compound; system; functional; remark; nearest Rh neighbor distance of the S solute [angstrom]; Bader charge of the S solute [e]; V_Voronoi of the S solute [Å^3]
S at the coincidence interface of Rh(111) with Si-terminated 3C-SiC(111); most stable site, one solute atom per 0.75 nm², matched at 4:3 surface cells, rotated by 30°, SiC strained by 0.7% and 0.7%; r2SCAN; an idealized interface, with no sites tried inside the SiC; 2.24; -0.33; 13.8